DFT results

| crystal | system | method | remark | energy of segregation from the same kind of site in bulk NiSi to the most stable site (negative if bound) [eV] |
|---|---|---|---|---|
| (110)-twinned MnP-type NiSi with Ni replaced by Ag at the twin boundary | solute coverage of 1.47 nm⁻² | PBEsol | not checked against measurements | -0.36 |